Calculated properties

monoclinic Ag2PtPdO4 (P2/m) by MACE-MPA-0 (machine-learned potential) => cell volume per atom 14 Å^3/atom
Sn2ZrHfS8, (100)-oriented slab, about 12 Å thick by DFT (PBEsol) => a-axis length 8.048 Å, b lattice parameter 8.317 Å, average nearest-neighbour interatomic distance 2.450 Å, thickness t measured between outermost atomic centres 11.60 Å
hexagonal ZrSSe (P6_3mc) by r2SCAN+D3(BJ) => a-axis length 3.730 Å, c-axis length 12.17 Å
Mo3Cr (P4/mmm) by r2SCAN meta-GGA => mean Fermi speed 4.439 10⁵ m/s
monoclinic ZrRb2Cl4Br2(010) surface (C2/m), 10.9 Å film by r2SCAN+SOC => E_vac − E_CBM 3.7 eV
rhombohedral HgNa2K2As2 (R-3m) by HSE06 hybrid DFT => ΔE_f -0.5 eV atom⁻¹
tetragonal Ga2Te5 (digallium pentatelluride) (I4/m), molybdenum at the gallium position, 1 in 8 by DFT (PBEsol) (remark: doubtful: the moment doesn't fit the electron count, so bands are partly filled on this k-mesh) => computed E_gap (HOMO-LUMO) 0.000 eV
tetragonal AlY2Mg (P4/mmm), neutral yttrium on the aluminum site, 32-atom cell by DFT (PBEsol) => DOS near E_F (about ±0.4 eV) 0.897 states/eV per atom
tetragonal Ni2SrSb2 (P4/nmm), neutral missing strontium atom, 30-atom cell, from the pure elements by MS0 (remark: doubtful: it includes the strain energy of another functional's geometry) => defect formation enthalpy ΔH_f 3.4 eV
ScIn4N5 (Cm) by r2SCAN meta-GGA => ΔE_f -0.4 eV atom⁻¹
HfMoSi4 (P4/mmm), neutral Si vacancy (14-fold site), 24-atom cell, from the pure elements by DFT (PBEsol) (remark: doubtful: a label or description may not fit the structure that was computed) => defect formation enthalpy ΔH_f 2.9 eV
hexagonal IrBa (P6_3/mmc), platinum at the iridium position (site 1 of 2), 1 in 16 by r2SCAN+SOC => DOS near E_F (about ±0.4 eV) 1.053 states/eV per atom
LaIrAs2, (11-20) film, about 10 Å thick (on the ordered crystal's own axes), with Y for the outermost La by DFT (PBEsol) => E_vac − E_F 4.2 eV
hexagonal Zn4Mg6Sr (P-6m2), lead at the magnesium position (12-fold site), 1 in 18 by r2SCAN+SOC => DOS near E_F (about ±0.4 eV) 0.341 states/eV per atom
monoclinic Lu2Ge2O7 (lutetium pyrogermanate) (C2/m), (110) surface, 5.4 Å film by r2SCAN+D3(BJ) => ionization energy 7.1 eV
orthorhombic AuFr4Cl3 (Cmmm), neutral chlorine on the gold site, 32-atom cell, from the pure elements by r2SCAN+D4 => defect formation enthalpy ΔH_f -4.0 eV
monoclinic LuTaO4 (lutetium tantalate) (P2_1/c) by DD-PBE0 => computed widest DOS gap near the Fermi level E_F 5.872 eV, computed E_gap (HOMO-LUMO) 5.872 eV
orthorhombic CrCoAs2(100) surface (Pmn2_1), 5.2 Å film by HSE06 hybrid DFT => E_vac − E_F 4.6 eV
monoclinic GaZnMg (C2/m) by r2SCAN meta-GGA => smallest interatomic separation 2.500 Å
tetragonal CoIr3La2Si4 (P-4m2) by DFT (PBEsol) => DOS near E_F (about ±0.4 eV) 0.515 states/eV per atom
tetragonal InCrHf2 (P4/mmm), cadmium at the indium position, 1 in 8 by r2SCAN meta-GGA => DOS near E_F (about ±0.4 eV) 0.671 states/eV per atom
YScTa2O8 (C2), P substituting for O (site 4 of 4), 1 in 16 by DD-r2SCANH (remark: doubtful) => computed widest DOS gap near the Fermi level E_F 2.236 eV
ZrTi2Sn2S10, As substituting for S (next to 3 Ti) in a sheet, 1 in 30 by DFT-LDA => E_vac − E_F 6.1 eV
monoclinic Al8Cu2Co (C2/m) by DFT-LDA (remark: doubtful: it includes the strain energy of another functional's geometry) => ΔE_f -0.2 eV atom⁻¹
tetragonal Al5TaTi4(110) surface (P4/mmm), 7.9 Å film by HISS (remark: doubtful: it includes the strain energy of another functional's geometry) => specific surface energy 2.1 J m-2
hexagonal PtNi3 (P6_3/mmc) by DFT (PBEsol) => cell volume per atom 12 Å^3/atom
cubic NiIrY2 (Fm-3m), calcium at the yttrium position, 1 in 16 by BEEF-vdW (remark: doubtful: it includes the strain energy of another functional's geometry) => substitution energy E_sub 0.8 eV
monoclinic NbTa3Ti4C8 (C2/m) by SCAN+rVV10 => DOS near E_F (about ±0.4 eV) 0.289 states/eV per atom
Ta3Ir2PdGaAl2 (Amm2) by DFT (PBEsol) => computed E_gap 0.0 eV
orthorhombic CdSrRaSb2(010) surface (Cmc2_1), 9.4 Å film by HSE06 hybrid DFT => E_vac − E_CBM 1.8 eV
Ca2SnO4 (Pbam), Rh substituting for Sn, 1 in 4 by AM05 => net μ_spin per cell 0.999 Bohr magnetons, maximum local spin moment 0.626 Bohr magnetons
rhombohedral HgSnCs2Br6 (R-3), neutral interstitial bromine, 30-atom cell, from the pure elements by DFT-LDA (remark: doubtful: it includes the strain energy of another functional's geometry) => defect formation enthalpy ΔH_f -0.5 eV